DFT results

Crystal	Symmetry	System	Method	Remark	Result
BNaO4Ti	I-4, no. 82	-	PBEsol	-	c33 108.2 GPa; c44 26.50 GPa; ν_VRH 0.265; longitudinal sound speed in the polycrystalline material 6.214 km s⁻¹; polycrystalline transverse sound velocity 3.512 km s⁻¹; ΘD (elastic) 498.5 K
LiPbYb	P-6m2, no. 187	(11-20) slab, 7.3 Å thick film	r2SCAN	-	WF 3.56 eV
scandium sesquisulfide (Sc2S3)	P-3m1, no. 164	atomically thin sheet, 2 ML	rev-vdW-DF2	-	hole effective mass mh* harmonically averaged over directions 1.056 m0
Heusler Co2GeMn	-	titanium at the germanium position (Ti_Ge), 1 of 8 replaced	r2SCAN	doubtful	density of electronic states g(E) within roughly 0.4 eV on either side of the Fermi level 0.391 states/eV per atom; spin polarisation of the electronic states near the Fermi level 55.26 %; total spin magnetic moment of the cell 40.03 μ_B; largest local magnetic moment (spin contribution) 3.344 μ_B
Al2NTi6	P-3m1, no. 164	-	HSE06	-	density of electronic states g(E) within roughly 0.4 eV on either side of the Fermi level 0.623 states/eV per atom
CaAuZn3	I4mm	(100) surface, 6.1 Å film	HSE03	-	calculated electronic band gap 0.00 eV
Al5Mo	P6322, no. 182	-	PBEsol	-	density of electronic states g(E) within roughly 0.4 eV on either side of the Fermi level 0.201 states/eV per atom
hexagonal SnTi3	-	magnesium at the tin position (Mg_Sn), 1 of 6 replaced	optB88-vdW	-	substitution energy E_sub 1.60 eV